Simulation summary

When an ordered monolayer of the thiol C7H8S (R-SH → RS* + ½ H2, R = benzyl) on bare Cu(111) surface (3.64 molecules per nm², 1 per cell) is calculated with optB88-vdW on rev-vdW-DF2 geometries (remark: not checked against measurements; without the metal adatoms that real thiolates bind), the per-molecule reaction energy ΔEr (from the uncoated surface and gaseous reactant, ΔEr < 0 favorable) is -1.68 eV.